Computed values

AlBO3 (Pbcn) by r²SCAN => formation energy -2.90 eV per atom
V2MoS6 (P63/mmc) by r²SCAN+rVV10 => formation energy -1.02 eV per atom
Sc(IO3)(SeO4) (P3) by r²SCAN => formation energy -1.35 eV per atom
NaLi<sub>12</sub>Ni<sub>4</sub>CuN<sub>6</sub> (P-3m1) by r²SCAN => formation energy -0.37 eV per atom
ferric phosphate (FePO<sub>4</sub>) (I-4) by r²SCAN+U => formation energy -2.17 eV per atom; vs lab value: FePO4 (heterosite, Pnma): formation enthalpy -299.6 kcal/mol
LaMnSnO5 (Pc) by r²SCAN+U => formation energy -2.59 eV per atom
ordered FeGe<sub>0.75</sub>Si<sub>0.25</sub> (R3) by r²SCAN => formation energy 0.04 eV per atom
Ge<sub>2</sub>Se<sub>5</sub> (I4<sub>1</sub>/acd) by r²SCAN+rVV10 => formation energy -0.21 eV per atom
InGeF<sub>7</sub> (Pnma), no spin by r²SCAN+U+rVV10 => formation energy -2.70 eV per atom
Nd<sub>2</sub>EuVSe<sub>6</sub> (Pnnm) by r²SCAN => formation energy -1.81 eV per atom
ordered Ga<sub>1.5</sub>Al<sub>0.5</sub>O<sub>3</sub> (Pna2<sub>1</sub>) by r²SCAN => formation energy -2.38 eV per atom
ZrSn<sub>2</sub>Se<sub>6</sub> (P3m1) by r²SCAN+rVV10 => formation energy -0.82 eV per atom
Na<sub>9</sub>Tl<sub>3</sub>NiCo<sub>7</sub>W<sub>6</sub>O<sub>32</sub> (P1) by r²SCAN+U => formation energy -1.84 eV per atom
MgScSbO<sub>5</sub> (P2<sub>1</sub>/c) by r²SCAN+rVV10 => formation energy -2.71 eV per atom
Mo2AlC MAX phase (P63/mmc) by r²SCAN => formation energy -0.17 eV per atom
GeTa<sub>2</sub>Te<sub>6</sub> (C2/m) by r²SCAN+rVV10 => formation energy -0.31 eV per atom